Simulation summary

Task: estimate the GGA-PBEsol result for chalcopyrite AgGaS2 (I-42d) (-1.2% uniaxial strain along [110]).
Answer: lowest zone-center optical phonon frequency (negative if imaginary) 34.53 cm-1

Task: estimate the GGA-PBEsol result for AgCuZnSiSe4 (I-4, tetragonal) (+0.5% biaxial strain in the (100) plane).
Answer: lowest zone-center optical phonon frequency (negative if imaginary) 44.94 cm-1